1. 1T-Se2Ta, (0001) plane strained biaxially by -4.5%: PBE+D3(BJ) lowest optical phonon at the zone centre (negative if imaginary) 157.5 cm⁻¹
2. ordered Ge0.625Si0.375 (space group P3m1): GFN1-xTB (tight binding) lowest optical phonon at the zone centre (negative if imaginary) 44.36 cm⁻¹
3. ordered Sn0.125Ge0.125Si0.75 (space group P-42m): DFT (r2SCAN) lowest optical phonon at the zone centre (negative if imaginary) 89.76 cm⁻¹
4. Al4La3O12Y (space group Im-3m), under 12 GPa: PET-OMat-S (machine-learned potential) lowest optical phonon at the zone centre (negative if imaginary) -113.8 cm⁻¹
5. ordered Sn0.1Si0.9 (space group I-4): PET-OMat-S (machine-learned potential) lowest optical phonon at the zone centre (negative if imaginary) 124.5 cm⁻¹
6. rutile HfO2, +3% biaxial strain in (001), no Poisson relaxation: DFT (LDA) lowest optical phonon at the zone centre (negative if imaginary) 95.74 cm⁻¹
7. FeNbS2Se2 (space group P-6m2): rVV10 lowest optical phonon at the zone centre (negative if imaginary) 19.34 cm⁻¹
8. ordered Cd0.5Hg0.5Se (space group P3m1), +1.5% strain along the [1-100] axis, no transverse cell relaxation: Stillinger-Weber (force field) lowest optical phonon at the zone centre (negative if imaginary) 58.34 cm⁻¹
9. 3R-AgAlO2, uniaxially strained by -2.4% along [0001]: DFT-PBEsol lowest optical phonon at the zone centre (negative if imaginary) 97.54 cm⁻¹
10. AlBNSb (space group P3m1): DFT (LDA) lowest optical phonon at the zone centre (negative if imaginary) 39.89 cm⁻¹
11. MoAsBr (space group R3m): PET-MAD-S 1.6+D3(BJ) (machine-learned potential) lowest optical phonon at the zone centre (negative if imaginary) 143.2 cm⁻¹
12. BaCrSb2 (space group I4/mmm): SevenNet-l3i5 (machine-learned potential) (remark: doubtful: it relaxed to a cell whose proportions differ from the given one's by over 8%) lowest optical phonon at the zone centre (negative if imaginary) -86.40 cm⁻¹
13. AlB3N3P (space group Pmm2): GFN1-xTB (tight binding) lowest optical phonon at the zone centre (negative if imaginary) -243.3 cm⁻¹
14. Ga2NiTa (space group I4/mmm): PET-OMat-S (machine-learned potential) (remark: doubtful: it relaxed to a cell whose proportions differ from the given one's by over 8%) lowest optical phonon at the zone centre (negative if imaginary) -87.98 cm⁻¹
15. tetragonal GeS2 (space group I-42d): DFT (LDA) lowest optical phonon at the zone centre (negative if imaginary) 92.34 cm⁻¹, mean electronic relative permittivity 6.670, long-wavelength refractive index (mean over directions) 2.583, birefringence (extraordinary less ordinary index) 0.086; vs observed: GeS2 (amorphous): refractive index = 2.2 (at 589 nm)
16. Cu7Ni (space group Cmmm): MACE-MPA-0 (machine-learned potential) lowest optical phonon at the zone centre (negative if imaginary) 109.5 cm⁻¹
17. AlAsBN (space group R3m), (10-10) plane strained biaxially by -0.75%: DFT-PBEsol lowest optical phonon at the zone centre (negative if imaginary) 148.0 cm⁻¹
18. MgAuAl (space group F-43m), on the lattice of LuAuAl: DFT-PBE lowest optical phonon at the zone centre (negative if imaginary) 130.5 cm⁻¹
19. KCaCO3F (space group P-6m2), -3.6% biaxial strain in the (0001) plane: DFT-PBEsol lowest optical phonon at the zone centre (negative if imaginary) 113.9 cm⁻¹, mean electronic relative permittivity 2.510, long-wavelength refractive index (mean over directions) 1.584, birefringence (extraordinary less ordinary index) -0.135
20. Sb2SeTe2 (space group R3m): PET-OMAD-S+D3(BJ) (machine-learned potential) lowest optical phonon at the zone centre (negative if imaginary) 67.66 cm⁻¹
21. 1T-Se2Ti, (0001) plane strained biaxially by +0.8%: DFT (LDA) lowest optical phonon at the zone centre (negative if imaginary) 142.6 cm⁻¹
22. ZrTaSi2 (space group Amm2): PET-OMAD-S (machine-learned potential) lowest optical phonon at the zone centre (negative if imaginary) 49.05 cm⁻¹
23. ferroelectric LiNbO3: DFT-PBEsol lowest optical phonon at the zone centre (negative if imaginary) 148.2 cm⁻¹
24. ordered In0.5Ga0.5Se, sheet: DFT (r2SCAN) lowest optical phonon at the zone centre (negative if imaginary) 47.47 cm⁻¹